Simulation summary

r2SCAN+U predicts that the (331) surface plane of pyrochlore Mn2Lu2O7 (remark: may be polar) has a surface energy per unit area of 1.67 J/m^2.
DFT-r2SCAN predicts that Na2Mg2Al(PO4)3 [Iba2] has a formation energy per atom of -2.71 eV per atom.
Boltzmann equation in PET-MAD, on a structure that the potential relaxed and DFT didn't predicts that CuSi2BAs4 [I-4, #82] (temperature: 300) has a relative coherence contribution to the lattice thermal conductivity at 300 K (BTE, machine-learned potential) of 0.34 %, a four-phonon scattering rate normalized to the total rate for heat-carrying phonons at 300 K (BTE with MLP force constants) of 9.1 %, a thermal-conductivity-weighted median phonon mean free path at 300 K from the BTE with a machine-learning interatomic potential of 253.7 nm, a lattice contribution to the a-axis thermal conductivity at 300 K (MLFF + BTE) of 27.86 W/m-K, a lattice thermal conductivity κ_b at 300 K from BTE calculations with an ML potential of 27.86 W/m-K and a c-axis lattice thermal conductivity at 300 K from the Boltzmann transport equation with a machine-learned potential of 22.58 W/m-K.
r2SCAN+rVV10, without spin-orbit coupling, at 300 K gives chalcopyrite CdSiAs2 [I-42d] an electron DOS mass of 0.08 m_0 and a hole density-of-states effective mass of 0.31 m_0.